the reaction SiCl2* → SiCl* + Cl* on W(110); rev-vdW-DF2 (remark: further bonds break past the saddle); Si-Cl distance in the transition state (breaking bond): 2.55 Å; magnitude of the transition state's imaginary frequency (rigid slab): 118 cm-1; net Bader charge on the adsorbate in the transition state: -0.76 e; zero-point correction to the forward barrier: -0.01 eV
Cl loss from cyclic CH(SiCl2)CHCHCHCH* to cyclic CH(SiCl)CHCHCHCH* and adsorbed Cl on Si-terminated NiSi2(111); rev-vdW-DF2; Si-Cl distance in the transition state (breaking bond): 2.57 Å; magnitude of the transition state's imaginary frequency (rigid slab): 94 cm-1; net Bader charge on the adsorbate in the transition state: -1.40 e; zero-point correction to the forward barrier: -0.03 eV